With DD-PBE0 on HSE06 geometries, we obtain for the vacancy-gallium pair (V$_{N}$–Ga$_{Al}$) in wurtzite aluminium nitride (charge 0, spin 1/2, about C1 symmetry, nucleus: Ga with 3 N at 1.97 to 2.00 Å, part of the defect and with the most spin) (remark: the sign means little, as η is near 1) a quadrupole coupling eQVzz/h of ⁶⁹Ga of 9.82 MHz.

With ωB97M-V//ωB97X-D3(BJ), we obtain for the gas-phase ligand exchange PtH2(CH3)Cp + SiH4 → PtH3Cp + SiH3CH3 a Eckart tunneling factor at the highest transition state (100 °C) of 1.1, a Eckart tunneling factor at the highest transition state (200 °C) of 1, a Eckart tunneling factor at the highest transition state (300 °C) of 1 and a Eckart tunneling factor at the highest transition state (400 °C) of 1.

With r²SCAN, we obtain for a Zn atom (bonded to 4 O; 2.92 Å from the defect) at an O vacancy (charge 0; the missing O was bonded to 2 In and 1 Zn; nearest metals In at 1.7 Å, In at 1.9 Å, Zn at 2.0 Å, Zn at 2.9 Å and Ga at 3.6 Å) in amorphous phase of In-Ga-Zn-O with 2:1:2 cation stoichiometry (remark: such values missed their lab check; a learned potential made the glass) a quadrupole coupling C_Q of ⁶⁷Zn of 14.7 MHz and a field-gradient asymmetry η of 0.76.

Calculations on layered hexagonal (held flat) GaN with Be on 8.33% of the cation sites and Si on 8.33% of the cation sites (stress-free, one quasi-random Ga40Be4Si4N48 cell) with r2SCAN+rVV10 yield a mean Bader charge of Ga of 1.70 e, a mean Bader charge of Be of 1.74 e, a mean Bader charge of Si of 3.13 e and a mean Bader charge of N of -1.82 e.

Calculations on the etch step (*N)2SiF2 + HCl(g) → (*N)SiClF2 + *NH (HCl breaking the Si-N back bond; once the site has reacted with 1 HF; the site also has a dative bond to *NH2) on β-Si$_3$N$_4$(0001) surface with 6.0 NH$_2$ and 6.0 NH groups per nm² (1.50 nm² surface cell) with RPBE//r2SCAN+rVV10 (remark: not checked against measurements; a proton is already shared or passed in the adsorbed state) yield an adsorption energy before reaction (negative if bound) of -0.55 eV.

With optB88-vdW//rev-vdW-DF2, we obtain for the reaction Si3H8* → SiH3SiH2* + SiH3* on Ni-terminated δ-Ni2Si(100) (axes b < a < c) precovered with 2.9 PF3 per nm² (surface cell area 1.05 nm²) (remark: the same calculation in rev-vdW-DF2 missed its lab check on clean surfaces' barriers; the layer rearranges into a higher form than its reference, and a lower one may exist; the barrier may be too low, as DFT didn't follow the whole path) a reverse activation barrier from the separately adsorbed products of 1.31 eV and an energy of the transition state relative to the gas-phase reactant of -2.60 eV.

Calculations on the reaction MoO2(acac)2* → MoO2(CH3C(O)CHC(CH2)O)(acac)* + H* on Mo(321) precovered with 1.2 acac per nm² (1.67 nm² cell, acac: acetylacetonate) with rev-vdW-DF2 (remark: this method missed its lab check on clean surfaces' barriers) yield an activation barrier from the adsorbed reactant of 0.94 eV and an energy of the transition state relative to the gas-phase reactant of -5.24 eV.

With r2SCAN+rVV10, we obtain for a free-standing (101) film of 6 cation layers cut from anatase (I41/amd) TiO2 (2×1 cell, bare, doped with 1 La for Ti and 1 F for O per 39 Å² cell, dopants in the second cation layer) (remark: not checked against measurements) a mean effective coordination number of La of 5.8, a mean bond length of La of 2.308 Å, a mean Bader charge of La of 2.22 e, a mean number of cations bound to F of 2, a mean bond length of F of 2.200 Å and a mean Bader charge of F of -0.79 e.

With transition-state theory on PBEsol, we obtain for a single W adatom at an A step (with a square microfacet) of Rh(111) (remark: the same calculation in r2SCAN+rVV10 missed its lab check on barriers; the adatom is metastable, as it's lower once it enters or rearranges the surface) a rate per path of descending the step by a hop (25 °C) of 8.6e-13 s⁻¹, a rate per path of descending the step by a hop (100 °C) of 7.3e-08 s⁻¹, a rate per path of descending the step by a hop (250 °C) of 0.030 s⁻¹ and a rate per path of descending the step by a hop (400 °C) of 40 s⁻¹.

Calculations on the yttrium-magnesium pair (Y$_{Hf}$–Mg$_{Hf}$) in monoclinic hafnium(IV) oxide (charge 0, spin 1/2, about C1 symmetry, nucleus: O with 1 O at 1.32 Å, 1 Hf at 2.29 Å and 1 Mg at 2.30 Å, with the most spin) with r2SCAN on HSE06 geometries (remark: in a test radical the isotropic part was over 25% off the all-electron value) yield an isotropic ¹⁷O hyperfine coupling a of -57.0 MHz and an axial ¹⁷O hyperfine coupling b (A∥ = a + 2b) of -72.6 MHz.

Calculations on the band of the O-H stretch of OH bonded to Si (one mode per cell) at the reacting site after the step O-H* + SiMe3(OEt) → O-SiMe2(OEt)* + CH4 on OH-terminated α-cristobalite SiO$_2$(101) with 4.9 single Si-OH groups per nm² (cell area 1.6 nm²) with r2SCAN+rVV10 (remark: the product may have lower forms) yield a mean length of the stretching bonds of 0.963 Å and a Cartesian force constant between the bond's two atoms (along the bond) of 49.5 eV/Å².

Calculations on a Ga atom (bonded to 4 O; 3.55 Å from the defect) at interstitial H (charge -1; as H on metal; nearest metals Zn at 1.6 Å, Ga at 1.8 Å, Ga at 2.6 Å, Ga at 3.2 Å and In at 3.2 Å) in amorphous In-Ga-Zn oxide (In:Ga:Zn = 1:2:1) with r²SCAN (remark: not checked against measurements; a learned potential made the glass; usually not the lowest form at this charge; includes a lasting rearrangement of the glass; without the cell's charged background, about 0.2 eV higher per unit of positive charge; with the core hole its sign may differ) yield an initial-state Ga 1s binding-energy shift (relative to its element's mean in the defect-free film) of -0.07 eV and an initial-state Ga 1s binding-energy shift (relative to the same atom without the defect) of -0.32 eV.

Calculations on vacancy-assisted magnesium migration in hafnium(IV) carbide (HfC) (#225) (replacing hafnium, with a hafnium-site vacancy as its partner) with r²SCAN (remark: this method missed its lab check; a lower path may be missing) yield an activation energy of diffusion at a fixed vacancy concentration of 3.45 eV.

Calculations on an iron-for-silicon substitution in sinoite (disilicon dinitride oxide) (μ$_{tot}$(q = 0) = 4 μB, μ$_{tot}$(q = -1) = 5 μB) with HISS (remark: such values missed their lab check) yield an emission width at 0 K (electron capture at charge 0) of 0.69 eV.

Calculations on the reaction AlH(CH3)I* → Al(CH3)I* + H* on Al/Cu-terminated η2-CuAl(001) (axes b < c < a) with harmonic transition-state theory on r2SCAN+rVV10//rev-vdW-DF2 (remark: the same calculation in rev-vdW-DF2 missed its lab check on barriers; no saddle was found on the path) yield a log10 of the forward rate constant in s⁻¹ (200 °C) of 6.4, a log10 of the forward rate constant in s⁻¹ (300 °C) of 7.8, a log10 of the forward rate constant in s⁻¹ (400 °C) of 8.8, a log10 of the backward rate constant in s⁻¹ (300 °C, per site at unit coverages) of 11.3 and a log10 of the reaction probability per collision from the gas (300 °C) of 0.0.

Calculations on cleavage of the Si-N bond of Si(NH$_2$)$_2$-NH in ring Si(NH$_2$)$_2$NH(SiH$_2$NH), a cluster model of silicon nitride, by HF plus H$_3$O⁺ in water (1 M pre-complexed etchant, +3 explicit H2O, associative route) with ωB97M-V/SMD//B3LYP-D4 (remark: this method missed its lab check; ωB97M-V's Si-N barriers are far below those from measured etch rates) yield a Gibbs energy barrier at 25 °C (largest rise from the reactants or any minimum reached first, even off the path) of 15.4 kJ/mol and a log10 of the Eyring rate per bond in s⁻¹ (25 °C, 1 mol/L of preassociated etchant) of 10.1.